clean surface of InGaZnO4 in the amorphous phase, Cl atom (bonded to Ta; Cl-Ta 2.26 Å; one of 2 alike) of intact adsorbed TaCl5, at a coverage of 0.86/nm² by HSE06 ΔSCF on r2SCAN+rVV10 geometries (remark: its lab check passed, but had no case like this; one small patch, and a learned potential made the glass; partly dissociated, with a bond stretched by over 18%; a bond of the surface opens) => Cl 2p3/2 core ionization energy (relative to the vacuum level of the surface with no adsorbate, calibrated using one experimental peak) 205.40 eV
hydroxylated monoclinic ZrO2(-111), with 4.5 bridging OH per nm², Cl atom (in ClF; bonded to F, and to 2 O of the surface) of reacted ClF3 (split into ClF (on O) and 2 × F (on Zr)), coverage 0.75 per nm² by HSE06 ΔSCF on r2SCAN+rVV10 geometries (remark: its lab check passed, but had no case like this; other products may be lower; less sure, as electrons probably drifted into a level that the hole pulls down) => Cl 2p3/2 core ionization energy (relative to the vacuum level of the surface with no adsorbate, calibrated using one experimental peak) 208.46 eV
gaseous chlorine (Cl2), Cl atom (bonded to Cl; one of 2 alike), isolated molecule by HSE06 ΔSCF on r2SCAN+rVV10 geometries => vacuum-referenced Cl 2p3/2 core-level binding energy calibrated against one experimental peak 207.90 eV, E_B(Cl 2p3/2) − E_B(Cl 2p3/2, Cl bonded to H in HCl gas) 0.51 eV
α-cristobalite SiO2(101) with 4.9 single silanols per nm², Cl atom (in Cl3H2HfO2Y; bonded to Hf; accepting an H bond from O; one of 3 alike) of the adsorbed product of the step Y-O-H* + HfCl4 → Y-O-HfCl3* + HCl (earlier: YCp3 binds at O-H and loses Cp as CpH, then H2O replaces the grafted group's Cp with OH, releasing CpH (twice)), coverage 0.61 per nm² by HSE06 ΔSCF on r2SCAN+rVV10 geometries (remark: its lab check passed, but had no case like this; one OH had gained or lost an atom beforehand, which the equation doesn't show; the product may have lower forms) => Cl 2p3/2 core ionization energy (relative to the vacuum level of the surface with no adsorbate, calibrated using one experimental peak) 205.43 eV
bare (111)-oriented rhodium surface, Cl atom (in Cl3Ti; bonded to Ti, and to Rh of the surface; one of 2 alike) of the adsorbed product of the step TiCl4 → TiCl3* + Cl*, at a coverage of 1.01/nm² by r2SCAN ΔSCF on r2SCAN+rVV10 geometries (remark: its lab check passed, but had no case like this; the product may have lower forms) => E_B(Cl 2p3/2) (E_F = 0, calibrated to one experimental line) 198.58 eV
bare NiSi(010), in the setting Pnma, whose b is the shortest axis, Cl atom (bonded to Si) of intact adsorbed SiHCl3, coverage 0.89 per nm² by RPBE ΔSCF on r2SCAN+rVV10 geometries (remark: its lab check passed, but had no case like this; the thin slab distorts; the surface is metastable, as it has a lower form; at best metastable, as a reacted form is lower) => E_B(Cl 2p3/2) (E_F = 0, calibrated to one experimental line) 199.20 eV
fluorinated wurtzite ZnO(10-10), with 11.9 F per nm², Cl atom (in Cl3Hf; bonded to Hf) of reacted HfCl4 (split into Cl3Hf (on F, O and Zn) and Cl (on Zn)), at a coverage of 0.75/nm² by PBEsol ΔSCF on r2SCAN+rVV10 geometries (remark: its lab check passed, but had no case like this; the surface is metastable, as it has a lower form; other products may be lower) => Cl 2p3/2 core ionization energy (relative to the vacuum level of the surface with no adsorbate, calibrated using one experimental peak) 205.02 eV
Si(100)-(2×1):H with H–Si–Si–H dimers, Cl atom (bonded to Si of the surface) of the adsorbed product of the step Si-H* + MoCl5 → Si-Cl* + MoHCl4, at a coverage of 0.85/nm² by r2SCAN ΔSCF on r2SCAN+rVV10 geometries (remark: the product may have lower forms) => Cl 2p3/2 core ionization energy (relative to the vacuum level of the surface with no adsorbate, calibrated using one experimental peak) 203.81 eV
OH-terminated m-HfO2(001) (7.6 bridging OH nm⁻²), Cl atom (bonded to Hf of the surface; accepting an H bond from O) of reacted SiMe3Cl (split into C3H9Si (on O) and Cl (on Hf)), at a coverage of 0.95/nm² by HSE06 ΔSCF on r2SCAN+rVV10 geometries (remark: its lab check passed, but had no case like this; other products may be lower) => Cl 2p3/2 core ionization energy (relative to the vacuum level of the surface with no adsorbate, calibrated using one experimental peak) 202.81 eV
bare (0001)-oriented ruthenium surface, Cl atom (in Cl3W; bonded to W) of the adsorbed product of the step WCl4* → WCl3* + Cl* (earlier: WCl5 dissociates at its bond to Cl), at a coverage of 0.99/nm² by r2SCAN ΔSCF on r2SCAN+rVV10 geometries (remark: its lab check passed, but had no case like this; the product may have lower forms) => E_B(Cl 2p3/2) (E_F = 0, calibrated to one experimental line) 197.89 eV
bare amorphous Al2O3, Cl atom (bonded to Al, and to Al of the surface) of intact adsorbed AlMe2Cl, coverage 0.90 per nm² by PBEsol ΔSCF on r2SCAN+rVV10 geometries (remark: its lab check passed, but had no case like this; one small patch, and a learned potential made the glass; at best metastable, as a reacted form is lower) => Cl 2p3/2 core ionization energy (relative to the vacuum level of the surface with no adsorbate, calibrated using one experimental peak) 205.40 eV
RuAl(110) (clean surface), Cl atom (bonded to Al and 2 Ru of the surface) of reacted AlMeCl2 (split into CH3AlCl (on Ru) and Cl (on Al and Ru)), at a coverage of 1.00/nm² by r2SCAN ΔSCF on r2SCAN+rVV10 geometries (remark: its lab check passed, but had no case like this; other products may be lower) => E_B(Cl 2p3/2) (E_F = 0, calibrated to one experimental line) 198.86 eV
(0001)-oriented β-Si3N4 with surface concentrations of 6.0 × 10¹⁴ NH2/cm² and 6.0 × 10¹⁴ NH/cm², Cl atom (in Cl3Hf; bonded to Hf; accepting an H bond from N; one of 2 alike) of the adsorbed product of the step N-H* + HfCl4 → N-HfCl3* + HCl, at a coverage of 0.67/nm² by HSE06 ΔSCF on r2SCAN+rVV10 geometries (remark: its lab check passed, but had no case like this; the product may have lower forms) => Cl 2p3/2 core ionization energy (relative to the vacuum level of the surface with no adsorbate, calibrated using one experimental peak) 201.57 eV
Ir(111)-(2×2) with 0.25 ML of O in fcc sites, Cl atom (in Cl5W; bonded to W; Cl-W 2.25 Å; one of 2 alike) of reacted WCl6 (split into Cl5W (on Ir and O) and Cl (on Ir)), at a coverage of 0.98/nm² by PBEsol ΔSCF on r2SCAN+rVV10 geometries (remark: its lab check passed, but had no case like this; other products may be lower) => E_B(Cl 2p3/2) (E_F = 0, calibrated to one experimental line) 198.13 eV
anatase TiO2(001) hydroxylated to 4.7 terminal OH groups/nm², Cl atom (in Cl3Ti; bonded to Ti; one of 2 alike) of the adsorbed product of the step O-H* + TiCl4 → O-TiCl3* + HCl, at a coverage of 0.78/nm² by PBEsol ΔSCF on r2SCAN+rVV10 geometries (remark: its lab check passed, but had no case like this; the real surface's full reconstruction is left out; the product may have lower forms) => Cl 2p3/2 core ionization energy (relative to the vacuum level of the surface with no adsorbate, calibrated using one experimental peak) 203.95 eV
hydroxylated (0001) surface of hexagonal La2O3 with 10.0 OH groups per nm², Cl atom (in Cl3Hf; bonded to Hf, and to La of the surface; accepting 2 H bonds from O; one of 2 alike) of the adsorbed product of the step O-H* + HfCl4 → O-HfCl3* + HCl, at a coverage of 0.83/nm² by r2SCAN ΔSCF on r2SCAN+rVV10 geometries (remark: its lab check passed, but had no case like this; one of several forms of this termination; the surface is metastable, as it has a lower form; the product may have lower forms; a little less sure, as it converged slowly) => Cl 2p3/2 core ionization energy (relative to the vacuum level of the surface with no adsorbate, calibrated using one experimental peak) 202.34 eV